crystal	system	method	remark	result
am-InGaZnO4	In atom (bonded to 6 O; 2.80 Å from the defect) at interstitial H (charge -1; as a hydroxyl; nearest metals Ga at 2.7 Å, In at 2.8 Å, In at 2.8 Å, Zn at 2.9 Å and In at 2.9 Å)	LAK on r²SCAN geometries	such values missed their lab check, which had only other elements; a learned potential made the glass; it may ionize in a larger cell; metals trap two of the electrons, and in HSE06 such forms are almost never as stable as charge +1	¹¹⁵In quadrupolar coupling constant C_Q 151 MHz
amorphous In-Ga-Zn-O (In:Ga:Zn = 5:1:3)	In atom (bonded to 5 O; to 4 O without the defect; 2.91 Å from the defect) at interstitial H (charge +1; as a hydroxyl; nearest metals Zn at 2.6 Å, In at 2.8 Å, Zn at 2.8 Å, In at 2.9 Å and Ga at 3.0 Å)	r²SCAN	such values missed their lab check, which had only other elements; a learned potential made the glass; includes a lasting rearrangement of the glass; the sign means little, as η is near 1	¹¹⁵In quadrupolar coupling constant C_Q 173 MHz; asymmetry parameter η of the electric field gradient tensor 0.92
indium zinc oxide (amorphous, 5 In per 1 Zn)	In atom (bonded to 6 O; 2.57 Å from the defect) at an O vacancy holding two H (charge +2; as one H on metal and a hydroxyl; the missing O was bonded to 4 In and 1 Zn; nearest metals Zn at 2.0 Å, In at 2.3 Å, In at 2.6 Å, In at 2.7 Å and In at 2.8 Å)	r²SCAN	such values missed their lab check, which had only other elements; a learned potential made the glass; the sign means little, as η is near 1	¹¹⁵In quadrupolar coupling constant C_Q 161 MHz; asymmetry parameter η of the electric field gradient tensor 0.90
amorphous In-Ga-Zn oxide (In:Ga:Zn = 4:1:1)	In atom (with a share of the trapped electrons; neighbours O at 2.23, 2.31, 2.33, 2.33 and 2.41 Å; nearest metal In at 2.94 Å; 1.62 Å from the defect) at an O vacancy (charge 0; the missing O was bonded to 2 In and 1 Ga; nearest metals In at 1.6 Å, In at 1.8 Å, Ga at 2.8 Å, In at 3.2 Å and In at 3.9 Å)	HSE06 on r²SCAN geometries	such values missed their lab check, which had only other elements; a learned potential made the glass; includes a lasting rearrangement of the glass; the sign means little, as η is near 1	¹¹⁵In quadrupolar coupling constant C_Q 218 MHz; asymmetry parameter η of the electric field gradient tensor 0.97
amorphous In-Ga-Zn-O (In:Ga:Zn = 5:1:6)	In atom (bonded to 5 O; to 6 O without the defect; 2.83 Å from the defect) at interstitial H (charge -1; as H on metal; nearest metals In at 1.9 Å, In at 1.9 Å, In at 2.8 Å, Zn at 3.0 Å and Zn at 3.2 Å)	HSE06 on r²SCAN geometries	such values missed their lab check, which had only other elements; a learned potential made the glass; usually not the lowest form at this charge	¹¹⁵In quadrupolar coupling constant C_Q 255 MHz
amorphous In-Ga-Zn-O (In:Ga:Zn = 4:2:3)	In atom (bonded to 5 O at 2.09 to 2.19 Å), defect-free, quenched sample 3	r²SCAN with semicore states	such values missed their lab check, which had only other elements; a learned potential made the glass	¹¹⁵In quadrupolar coupling constant C_Q 143 MHz
indium gallium oxide (amorphous, 1 In per 1 Ga)	In atom (with a share of the trapped electrons; neighbours O at 2.08, 2.11 and 2.27 Å; nearest metal Ga at 2.65 Å; 1.47 Å from the defect) at an O vacancy holding one H (charge -1; as H on metal; the missing O was bonded to 1 In and 2 Ga; nearest metals In at 1.5 Å, Ga at 1.7 Å, Ga at 2.7 Å, Ga at 3.5 Å and In at 3.7 Å)	HSE06 on r²SCAN geometries	such values missed their lab check, which had only other elements; a learned potential made the glass; metals trap two of the electrons, and in HSE06 such forms are almost never as stable as charge +1	¹¹⁵In quadrupolar coupling constant C_Q -446 MHz; asymmetry parameter η of the electric field gradient tensor 0.82
indium zinc oxide (amorphous, 1 In per 3 Zn)	In atom (bonded to 6 O at 2.08 to 2.33 Å), defect-free, quenched sample 3	r²SCAN	such values missed their lab check, which had only other elements; a learned potential made the glass	¹¹⁵In quadrupolar coupling constant C_Q 179 MHz; asymmetry parameter η of the electric field gradient tensor 0.72
amorphous In-Ga-Zn-O (In:Ga:Zn = 2:1:1)	In atom (bonded to 5 O at 2.07 to 2.28 Å), defect-free, quenched sample 4	r²SCAN with semicore states	such values missed their lab check, which had only other elements; a learned potential made the glass	¹¹⁵In quadrupolar coupling constant C_Q -211 MHz
amorphous In-Ga-Zn-O (In:Ga:Zn = 3:1:1)	In atom (bonded to 5 O at 2.12 to 2.17 Å), defect-free, quenched sample 3	r²SCAN with semicore states	such values missed their lab check, which had only other elements; a learned potential made the glass	¹¹⁵In quadrupolar coupling constant C_Q 250 MHz
indium zinc oxide (amorphous, 1 In per 1 Zn)	In atom (bonded to 5 O at 2.06 to 2.21 Å) (the lower in coupling of 2 such), defect-free, quenched sample 2	HSE06 on r²SCAN geometries	such values missed their lab check, which had only other elements; a learned potential made the glass	¹¹⁵In quadrupolar coupling constant C_Q -238 MHz
indium zinc oxide (amorphous, 2 In per 1 Zn)	In atom (bonded to 6 O at 2.11 to 2.44 Å), defect-free, quenched sample 2	r²SCAN	such values missed their lab check, which had only other elements; a learned potential made the glass	¹¹⁵In quadrupolar coupling constant C_Q 301 MHz; asymmetry parameter η of the electric field gradient tensor 0.60
indium gallium oxide (amorphous, 3 In per 1 Ga)	In atom (bonded to 4 O at 2.01 to 2.18 Å), defect-free, quenched sample 2	LAK on r²SCAN geometries	such values missed their lab check, which had only other elements; a learned potential made the glass	¹¹⁵In quadrupolar coupling constant C_Q -319 MHz
amorphous In-Zn oxide (In:Zn = 1:2)	In atom (bonded to 5 O at 2.08 to 2.24 Å), defect-free, quenched sample 2	r²SCAN	such values missed their lab check, which had only other elements; a learned potential made the glass	¹¹⁵In quadrupolar coupling constant C_Q 188 MHz; asymmetry parameter η of the electric field gradient tensor 0.81
amorphous In-Ga-Zn-O (In:Ga:Zn = 3:1:2)	In atom (with a share of the trapped electrons; neighbours O at 2.05, 2.08, 2.27, 2.33 and 2.59 Å; nearest metal In at 2.82 Å; 3.59 Å from the defect) at interstitial H (charge -1; as a hydroxyl; nearest metals Zn at 2.2 Å, In at 2.5 Å, In at 2.7 Å, Ga at 3.3 Å and Ga at 3.3 Å)	r²SCAN	such values missed their lab check, which had only other elements; a learned potential made the glass; the structure isn't a minimum in HSE06; it may ionize in a larger cell; metals trap two of the electrons, and in HSE06 such forms are almost never as stable as charge +1; includes a lasting rearrangement of the glass	¹¹⁵In quadrupolar coupling constant C_Q 240 MHz; asymmetry parameter η of the electric field gradient tensor 0.75
amorphous In-Ga-Zn-O (In:Ga:Zn = 10:1:1)	In atom (bonded to 5 O at 2.11 to 2.21 Å), defect-free, quenched sample 4	r²SCAN	such values missed their lab check, which had only other elements; a learned potential made the glass; the sign means little, as η is near 1	¹¹⁵In quadrupolar coupling constant C_Q -247 MHz; asymmetry parameter η of the electric field gradient tensor 0.99